DFT results

Q: What does DFT (LDA) give for La2YTi3O9 [P-3m1] (at 8 GPa)?
A: The calculated VBM–CBM gap is 0.00 eV.

Q: What does DFT (PBEsol) give for ZnSiO3 [Imm2] (-2% biaxial strain in the (010) plane)?
A: The orientationally averaged effective hole mass (harmonic average) is 0.996 m_e and the average in-plane stress (σxx + σyy)/2 (tensile > 0) is -11.89 GPa.

Q: What does EAM (force field) give for CuMg [Pm-3m] (+2.25% shear strain between [001] and [110])?
A: The lowest Γ-point phonon frequency excluding acoustic modes (imaginary reported as negative) is 247.4 cm-1.

Task: estimate the MACE-MPA-0 (machine-learned potential) result for Sc₂AlGa₃N₆ [Pm] (remark: without LO-TO splitting).
Answer: top zone-centre optical mode 639 cm-1